Computed values

According to harmonic transition-state theory on RPBE//rev-vdW-DF2, MoO$_2$Br$_2$* dissociation to MoOBr$_2$* + O* on H/Mo(321) with 10.8 H atoms/nm² (1.11 nm² cell) (remark: it may split as it lands; a ligand has nearly left the adsorbed molecule; may be too fast, as any rise to the separated fragments isn't counted; further bonds break past the saddle) has a log10(k$_f$/s⁻¹) at 200 °C of 7.5, a log10(k$_f$/s⁻¹) at 300 °C of 8.4 and a log10(k$_f$/s⁻¹) at 400 °C of 9.0.